Computed values

Crystal & Symmetry & System & Theory & Remark & Eb of interstitial P to the vacancy (no ZPE, Eb > 0 for attraction) [eV] & Trapping energy of interstitial phosphorus at the vacancy (positive if trapping is favourable, including r2SCAN zero-point energy) [eV] \\
\hline
TiAlN2 & I41/amd & P trapped at a vacancy of N, P next to 3 Al and 3 Ti & PBEsol on rescaled r2SCAN geometries & not checked against measurements; the small cell strains the interstitial, raising its energy & 5.98 & 5.97 \\
NbAl3 & I4/mmm & P trapped at a vacancy of Al, the lowest of the inequivalent Al sites, P next to 8 Al and 4 Nb & PBEsol on rescaled r2SCAN geometries & not checked against measurements; includes the vacancy's move to another kind of site & 5.68 & 5.71 \\
hexagonal AlTi2C & P63/mmc & P bound to the Al vacancy, 6 Ti and 6 Al around the phosphorus atom & RPBE on rescaled r2SCAN geometries & not checked against measurements & 3.16 & 3.19 \\
cubic AlOs & Pm-3m & P bound to the Al vacancy, 8 Os and 6 Al around the phosphorus atom & r2SCAN+rVV10 on rescaled r2SCAN geometries & not checked against measurements; the lone vacancy reconstructs, with one Os atom moved from its own site to a site of Al & 6.72 & 6.77 \\
orthorhombic zirconium disilicide & Cmcm & P bound to the Zr vacancy, P coordinated by 2 Si and 5 Zr, one Si atom displaced from its own site onto the Zr sublattice & PBEsol on rescaled r2SCAN geometries & not checked against measurements & 2.58 & 2.57 \\